First-principles data

reduced-density amorphous InGaZnO<sub>4</sub> (ρ = 5.24 g cm⁻³), O atom (bonded to 2 Ga and 1 Zn; to 2 Ga and 2 Zn without the defect; 2.82 Å from the defect) at interstitial H (charge +1; as a hydroxyl; nearest metals Ga at 2.4 Å, Ga at 2.5 Å, Zn at 2.9 Å, Zn at 3.1 Å and Ga at 3.2 Å) | HSE06 on r²SCAN geometries (remark: such values missed their lab check; a learned potential made the glass; the sign means little, as η is near 1) | ¹⁷O quadrupolar coupling constant C_Q 4.10 MHz